DFT results

| Crystal | Symmetry | Method | Result | measured |
|---|---|---|---|---|
| Pd5HgAs | P4/mmm | r2SCAN | density ρ 11.75 g/cc; decomposition energy ΔE$_d$ (compound minus competing phases) -36 meV per atom; atomisation energy per atom 3.74 eV atom⁻¹; N(E$_F$) 0.35 per eV per atom | - |
| SrZnF4 | I41/a | r2SCAN | density ρ 4.41 g/cc; decomposition energy ΔE$_d$ (compound minus competing phases) 17 meV per atom; atomisation energy per atom 4.53 eV atom⁻¹ | - |
| RuRhAl2 | Fm-3m | r2SCAN | density ρ 8.13 g/cc; decomposition energy ΔE$_d$ (compound minus competing phases) -19 meV per atom; atomisation energy per atom 5.73 eV atom⁻¹; N(E$_F$) 0.25 per eV per atom | - |
| monoclinic cadmium(II) hydroxide (Cd(OH)$_2$) | P2$_1$, monoclinic | rev-vdW-DF2 | density ρ 5.06 g/cc; decomposition energy ΔE$_d$ (compound minus competing phases) 16 meV per atom | Cd(OH)2 (C6, P-3m1): density = 4.81 g/cm³ |
| tetragonal ThBi$_2$ | P4/nmm, tetragonal | r2SCAN | density ρ 11.16 g/cc; decomposition energy ΔE$_d$ (compound minus competing phases) -49 meV per atom; atomisation energy per atom 4.18 eV atom⁻¹; N(E$_F$) 0.37 per eV per atom | - |
| orthorhombic Rb$_3$TaO$_4$ | Pnma, orthorhombic | r2SCAN+rVV10 | density ρ 4.37 g/cc; atomisation energy per atom 5.19 eV atom⁻¹ | - |
| Na2Zn2AsP | P-6m2 | r2SCAN+rVV10 | density ρ 3.84 g/cc; decomposition energy ΔE$_d$ (compound minus competing phases) 13 meV per atom; atomisation energy per atom 2.56 eV atom⁻¹ | - |
| trigonal Co$_2$NiBe$_3$ | P-3m1, trigonal | r2SCAN | density ρ 6.62 g/cc; decomposition energy ΔE$_d$ (compound minus competing phases) -2 meV per atom; atomisation energy per atom 4.55 eV atom⁻¹; N(E$_F$) 0.40 per eV per atom | - |
| Hg2SCN | P-1 | optB88-vdW | density ρ 6.78 g/cc | - |
| HfO2 | Pnma | r2SCAN | density ρ 8.29 g/cc; decomposition energy ΔE$_d$ (compound minus competing phases) 136 meV per atom; atomisation energy per atom 7.68 eV atom⁻¹ | HfO2 (phase not stated): density = 10.2 g/cm³, cohesive energy = 7.815 eV per atom (heats of formation) |
| orthorhombic thallous phosphate (Tl$_3$PO$_4$) | Imm2, orthorhombic | r2SCAN+rVV10 | density ρ 8.31 g/cc; atomisation energy per atom 4.41 eV atom⁻¹ | - |
| BaCu4Te3 | Cmcm | r2SCAN | density ρ 6.70 g/cc; decomposition energy ΔE$_d$ (compound minus competing phases) 81 meV per atom; atomisation energy per atom 3.56 eV atom⁻¹ | - |
| Fe2Si | P-3m1 | r2SCAN | density ρ 7.33 g/cc; atomisation energy per atom 4.87 eV atom⁻¹; N(E$_F$) 0.27 per eV per atom | Fe2Si (phase not stated): density = 7 g/cm³ |
| hexagonal Zr$_6$PdBi$_2$ | P-62m, hexagonal | r2SCAN | density ρ 8.69 g/cc; decomposition energy ΔE$_d$ (compound minus competing phases) -30 meV per atom; atomisation energy per atom 5.23 eV atom⁻¹; N(E$_F$) 0.65 per eV per atom | - |
| tetragonal SrBeI$_4$ | I4$_1$/a, tetragonal | r2SCAN+rVV10 | density ρ 4.74 g/cc; decomposition energy ΔE$_d$ (compound minus competing phases) 57 meV per atom; atomisation energy per atom 3.18 eV atom⁻¹ | - |
| trigonal AuSb$_8$ | P-3m1, trigonal | r2SCAN | density ρ 7.46 g/cc; decomposition energy ΔE$_d$ (compound minus competing phases) 50 meV per atom; atomisation energy per atom 2.61 eV atom⁻¹; N(E$_F$) 0.31 per eV per atom | - |
| orthorhombic LaThSi$_2$ | Cmcm, orthorhombic | r2SCAN | density ρ 7.07 g/cc; decomposition energy ΔE$_d$ (compound minus competing phases) 3 meV per atom; atomisation energy per atom 5.56 eV atom⁻¹; N(E$_F$) 0.51 per eV per atom | - |
| LiAu2I3 | Fmmm | r2SCAN+rVV10 | density ρ 6.85 g/cc; decomposition energy ΔE$_d$ (compound minus competing phases) 74 meV per atom; atomisation energy per atom 2.68 eV atom⁻¹ | - |
| Tl2Se | I422 | r2SCAN+rVV10 | density ρ 8.92 g/cc; decomposition energy ΔE$_d$ (compound minus competing phases) 13 meV per atom; atomisation energy per atom 2.88 eV atom⁻¹; N(E$_F$) 0.02 per eV per atom | Tl2Se (phase not stated): density = 9.05 g/cm³ (298 K), cohesive energy = 2.37 eV per atom (heats of formation) |
| monoclinic La$_6$B$_2$C$_3$Br$_3$ | P2/m, monoclinic | r2SCAN | density ρ 5.72 g/cc; decomposition energy ΔE$_d$ (compound minus competing phases) -13 meV per atom; atomisation energy per atom 5.57 eV atom⁻¹; N(E$_F$) 0.30 per eV per atom | - |
| hexagonal K$_7$NaSe$_3$ | P6$_3$mc, hexagonal | r2SCAN+rVV10 | density ρ 2.25 g/cc; decomposition energy ΔE$_d$ (compound minus competing phases) 118 meV per atom; atomisation energy per atom 2.37 eV atom⁻¹ | - |
| Tl2HgGeSe4 | I-42m | r2SCAN+rVV10 | density ρ 7.66 g/cc; decomposition energy ΔE$_d$ (compound minus competing phases) -15 meV per atom; atomisation energy per atom 2.94 eV atom⁻¹ | density = 7.716 g/cm³ (tetragonal, calculated from X-ray cell) |
| hexagonal PtPb | P6$_3$/mmc, hexagonal | r2SCAN | density ρ 14.89 g/cc; decomposition energy ΔE$_d$ (compound minus competing phases) -70 meV per atom; N(E$_F$) 0.48 per eV per atom | - |
| KBiSe2 | Fdd2 | r2SCAN+rVV10 | density ρ 5.32 g/cc; decomposition energy ΔE$_d$ (compound minus competing phases) 64 meV per atom; atomisation energy per atom 3.08 eV atom⁻¹ | - |